formula, case, functional, remark, ETS − E(separately adsorbed products) [eV]
elementary step Mo(C6H6)* → Mo* + C6H6* over the (110) facet of molybdenum with oxygen preadsorbed at 10.7 atoms nm⁻², supercell area of 1.12 nm², r2SCAN+rVV10//rev-vdW-DF2, "the same calculation in rev-vdW-DF2 missed its lab check on clean surfaces' barriers; the layer rearranges into a higher form than its reference, and a lower one may exist; the layer has a lower arrangement that the search missed; only an estimate, as no saddle converged", 1.46
the reaction Si2H6* → SiH3SiH2* + H* on Ru(0001) precovered with 5.9 O per nm², 1.02 nm² cell, r2SCAN+rVV10//rev-vdW-DF2, the same calculation in rev-vdW-DF2 missed its lab check on clean surfaces' barriers; an adsorbate has partly split, 0.03
elementary step SiH* + * → H* + Si* on Rh(211) with 20.6 Si/nm² pre-adsorbed, supercell area of 1.07 nm², optB88-vdW//rev-vdW-DF2, "the same calculation in rev-vdW-DF2 missed its lab check on clean surfaces' barriers; the surface itself rearranges; the layer rearranges into a lower form than its reference; an adsorbed state may be short-lived; the layer has a lower arrangement that the search missed; the barrier may be too high, as the path starts above the reactants' lowest state; counts from the reactant's rearranged layer; the top may be too high, as its layer is in a higher form than the reactant's; a lower path, on which other bonds change too, may exist", 1.06